Formula & Symmetry & System & Theory & Remark & Substitution energy [eV] \\
\hline
trigonal Bi$_{2}$VHf$_{6}$ & P31m & cadmium atom occupying a bismuth lattice site, 1 out of 6 & r²SCAN+SOC & doubtful: it includes the strain energy of another functional's geometry & 0.7 \\
tetragonal Ni$_{2}$ZrSi$_{2}$ & I4/mmm & antimony atom occupying a silicon lattice site, 1 out of 10 & DFT (r2SCAN) & - & 1.7 \\
Ag2SnBiTe4 & P2/m & W substituting for Bi, 1 in 4 & hybrid DFT (HSE06) & doubtful: a missing or small moment may come from starting with too little spin, or none & 2.1 \\
trigonal Hf$_{3}$S$_{3}$Se$_{2}$Te & P3m1 & phosphorus atom occupying a tellurium lattice site, 1 out of 4 & r²SCAN+D3(BJ)-ATM & - & 0.9 \\